Simulation summary

Cr2As3 (#12) / r²SCAN / elastic tensor component C46 -11.8 GPa
Sc4Sb2TeSe (#10) / r²SCAN / elastic tensor component C44 56.7 GPa / elastic tensor component C55 57.4 GPa / elastic tensor component C66 44.5 GPa / elastic tensor component C15 -18.9 GPa / elastic tensor component C25 18.2 GPa / elastic tensor component C35 0.8 GPa
Bi3AlMo2O12 (C2/c) / r²SCAN / elastic tensor component C46 -1.4 GPa
AgNbS2 (#194) / r²SCAN / elastic tensor component C11 158 GPa / elastic tensor component C12 40.2 GPa / elastic tensor component C13 57.3 GPa / elastic tensor component C33 303 GPa / elastic tensor component C44 10.9 GPa
RuO4 (#218) / r²SCAN+rVV10 / elastic tensor component C11 34.3 GPa / elastic tensor component C12 8.4 GPa / elastic tensor component C44 11.6 GPa
CuNiSbS3 (P212121) / r²SCAN / elastic tensor component C11 65.6 GPa / elastic tensor component C12 38.6 GPa / elastic tensor component C13 40.6 GPa / elastic tensor component C22 108 GPa / elastic tensor component C23 39.9 GPa / elastic tensor component C33 97.3 GPa
C18H48GeSi4 (#146) / r²SCAN+rVV10 / elastic tensor component C15 0.8 GPa
Y3Fe8Co (#166) / r²SCAN / elastic tensor component C11 182 GPa / elastic tensor component C12 70.4 GPa / elastic tensor component C13 77.1 GPa / elastic tensor component C33 220 GPa / elastic tensor component C44 53.3 GPa / elastic tensor component C14 6.6 GPa